First-principles data

SnPbZn2SeTe3 [Pm]
functional: PBEsol
VRH shear modulus G: 16.38 GPa
polycrystalline Young's modulus (Hill): 43.04 GPa
Poisson's ratio from the Hill-averaged bulk and shear moduli: 0.314
isotropic aggregate V_P: 3.080 km s⁻¹
isotropic aggregate V_S: 1.605 km s⁻¹
θ_D from elastic constants: 172.1 K

trigonal Ta3VN2 [P3m1, no. 156]
functional: PET-OMat-S (machine-learned potential)
VRH shear modulus G: 85.61 GPa
polycrystalline Young's modulus (Hill): 230.2 GPa
C11: 367.2 GPa
C12: 162.1 GPa
C13: 193.6 GPa
C33: 396.5 GPa

hexagonal ZrMo2N3 [P-6m2, no. 187]
functional: PET-OMAD-S (machine-learned potential)
VRH shear modulus G: 128.7 GPa
polycrystalline Young's modulus (Hill): 336.7 GPa
C11: 447.9 GPa
C12: 211.9 GPa
C13: 212.2 GPa
C33: 463.8 GPa

rhombohedral Mg2Hg2Se3Te [R3m, no. 160]
functional: PBEsol
VRH shear modulus G: 13.42 GPa
polycrystalline Young's modulus (Hill): 36.64 GPa
C11: 68.88 GPa
C12: 37.32 GPa
C13: 31.66 GPa
C33: 70.23 GPa

Hf3NbC2N2 [P4/mmm]
functional: PET-OMat-S (machine-learned potential)
VRH shear modulus G: 161.7 GPa
polycrystalline Young's modulus (Hill): 400.8 GPa
C11: 485.3 GPa
C12: 191.1 GPa
C13: 107.7 GPa
C33: 522.4 GPa

rhombohedral Pt3B2 [R-3c, no. 167]
functional: PET-OMAD-S (machine-learned potential)
VRH shear modulus G: 83.47 GPa
polycrystalline Young's modulus (Hill): 225.9 GPa
C11: 365.2 GPa
C12: 216.3 GPa
C13: 218.5 GPa
C33: 289.8 GPa

tetragonal Hf3Ru2Pd [P4/mmm, no. 123]
functional: MACE-MPA-0 (machine-learned potential)
VRH shear modulus G: 54.16 GPa
polycrystalline Young's modulus (Hill): 146.0 GPa
C11: 251.6 GPa
C12: 107.8 GPa
C13: 132.8 GPa
C33: 194.8 GPa

orthorhombic Ba2ZnGe [Amm2, no. 38]
functional: MACE-MPA-0 (machine-learned potential)
VRH shear modulus G: 12.90 GPa
polycrystalline Young's modulus (Hill): 33.16 GPa
Poisson's ratio from the Hill-averaged bulk and shear moduli: 0.286
isotropic aggregate V_P: 2.953 km s⁻¹
isotropic aggregate V_S: 1.617 km s⁻¹
θ_D from elastic constants: 164.5 K

tetragonal LaZnSi3 [I-4m2, no. 119]
functional: MACE-MPA-0 (machine-learned potential)
VRH shear modulus G: 20.04 GPa
polycrystalline Young's modulus (Hill): 55.27 GPa
C11: 102.2 GPa
C12: 72.76 GPa
C13: 60.79 GPa
C33: 94.13 GPa

monoclinic Na2In2TeSe3 [C2, no. 5]
functional: MACE-MPA-0 (machine-learned potential)
VRH shear modulus G: 7.12 GPa
polycrystalline Young's modulus (Hill): 19.46 GPa
Poisson's ratio from the Hill-averaged bulk and shear moduli: 0.367
isotropic aggregate V_P: 2.900 km s⁻¹
isotropic aggregate V_S: 1.328 km s⁻¹
θ_D from elastic constants: 139.0 K

trigonal Ga5AlN4P2 [P3m1, no. 156]
functional: PET-MAD-S 1.6 (machine-learned potential)
VRH shear modulus G: 71.65 GPa
polycrystalline Young's modulus (Hill): 183.5 GPa
C11: 223.0 GPa
C12: 86.86 GPa
C13: 88.00 GPa
C33: 290.3 GPa

rhombohedral La2NiSn [R3m, no. 160]
functional: PET-OMat-S (machine-learned potential)
VRH shear modulus G: 19.94 GPa
polycrystalline Young's modulus (Hill): 46.77 GPa
C11: 77.14 GPa
C12: 27.07 GPa
C13: 8.89 GPa
C33: 20.83 GPa

orthorhombic SrAlGaS4 [I222, no. 23]
functional: PET-OMat-S (machine-learned potential)
VRH shear modulus G: 20.88 GPa
polycrystalline Young's modulus (Hill): 52.42 GPa
maximum phonon frequency at Γ (simulation cell): 456.1 cm^-1
ΔE_mix vs. I422 SrAl2S4 and I422 SrGa2S4: 0.553 meV per atom
Poisson's ratio from the Hill-averaged bulk and shear moduli: 0.255
isotropic aggregate V_P: 4.548 km s⁻¹

orthorhombic Ba2FeO3 [Immm, no. 71]
functional: HISS
remark: doubtful: it relaxed to a cell whose proportions differ from the given one's by over 8%
VRH shear modulus G: 42.04 GPa
polycrystalline Young's modulus (Hill): 109.9 GPa
maximum atom-resolved spin moment: 3.560 Bohr magnetons
Poisson's ratio from the Hill-averaged bulk and shear moduli: 0.307
isotropic aggregate V_P: 4.997 km s⁻¹
isotropic aggregate V_S: 2.639 km s⁻¹

triclinic Sr2Sc2Si2PN5 [P1, no. 1]
functional: PBEsol
VRH shear modulus G: 52.57 GPa
polycrystalline Young's modulus (Hill): 134.6 GPa
Poisson's ratio from the Hill-averaged bulk and shear moduli: 0.280
isotropic aggregate V_P: 6.647 km s⁻¹
isotropic aggregate V_S: 3.676 km s⁻¹

tetragonal Mg4As2O [I4/mmm, no. 139]
functional: MACE-MPA-0 (machine-learned potential)
VRH shear modulus G: 42.69 GPa
polycrystalline Young's modulus (Hill): 108.8 GPa
C11: 136.3 GPa
C12: 35.01 GPa
C13: 57.73 GPa
C33: 155.1 GPa